[HISS] orthorhombic Zn2CdMg2Se5(100) surface [Imm2, orthorhombic], 4.1 Å thick film: calculated band gap = 3.86 eV